Calculated properties

* AlPt2Zn in P4/mmm, no. 123: AM05 DOS within ~0.4 eV of E_F 0.235 states/eV per atom
* Ir3Ni2RuSc6 in C2/m, no. 12: PBEsol (remark: doubtful: it relaxed to a cell whose proportions differ from the given one's by over 8%) DOS within ~0.4 eV of E_F 0.435 states/eV per atom, shear modulus (VRH average) 63.56 GPa, E_Hill 168.0 GPa, highest zone-center phonon frequency of the computed cell 292.8 cm-1, ΔE_mix vs. P4/mmm Sc2RuIr and P4/mmm Sc2NiIr -11.78 meV per atom, ν_H 0.322
* AlAu4Ca2GaMg2 in C222, no. 21: WC DOS within ~0.4 eV of E_F 0.442 states/eV per atom
* CaYZn in Cm, no. 8: r²SCAN+SOC DOS within ~0.4 eV of E_F 0.840 states/eV per atom
* Ga4LuY3 in Cm, no. 8: LAK DOS within ~0.4 eV of E_F 0.643 states/eV per atom
* AgPt in Fddd, no. 70: LDA DOS within ~0.4 eV of E_F 0.871 states/eV per atom
* Ag2CaGe2 in Fmmm, no. 69: r²SCAN+rVV10 DOS within ~0.4 eV of E_F 0.293 states/eV per atom
* AlGa2Y6Zn3 in Immm, no. 71: r²SCAN+D3(BJ)-ATM DOS within ~0.4 eV of E_F 0.558 states/eV per atom
* Nb5Mn in P4/mmm: r²SCAN+rVV10 DOS within ~0.4 eV of E_F 0.938 states/eV per atom
* SeSr9Te2 in C2/m, no. 12: AM05 DOS within ~0.4 eV of E_F 0.967 states/eV per atom
* CoNi2Ga in P4/mmm: HSE06 DOS within ~0.4 eV of E_F 0.347 states/eV per atom, near-E_F spin polarization -21.62 %, largest atomic spin magnetic moment 2.066 μ_B
* Ti2V3S4Se6 in P3m1, on the lattice of Ti2Sn3S4Se6: TASK DOS within ~0.4 eV of E_F 0.586 states/eV per atom, near-E_F spin polarization 76.44 %, largest atomic spin magnetic moment 1.918 μ_B